Calculations on an isolated Fe solute atom in monoclinic Zr2TaC2 in C2/c with DFT (r2SCAN) yield a dilute heat of solution of Fe of 2.26 eV, a ΔH_sol(Fe) at saturation of 2.45 eV and a Fe solute misfit volume ΔV of -4.0 Å3.
With DFT (r2SCAN), we obtain for an isolated Fe solute atom in CrB-type ZrSi a dilute heat of solution of Fe of 0.45 eV, a ΔH_sol(Fe) at saturation of 0.61 eV, a Fe solute misfit volume ΔV of 2.3 Å3 and an E_bind(Fe–vac) of -0.76 eV.
With DFT-LDA, we obtain for an isolated Fe solute atom in monoclinic HfTi5N5 in C2/m a dilute heat of solution of Fe of 2.32 eV, a ΔH_sol(Fe) at saturation of 2.58 eV and a Fe solute misfit volume ΔV of -3.6 Å3.
With DFT (r2SCAN), we obtain for an isolated Fe solute atom in orthorhombic ScGe2 in Cmcm a dilute heat of solution of Fe of 1.20 eV, a ΔH_sol(Fe) at saturation of 1.36 eV, a Fe solute misfit volume ΔV of -0.9 Å3 and an E_bind(Fe–vac) of 0.55 eV.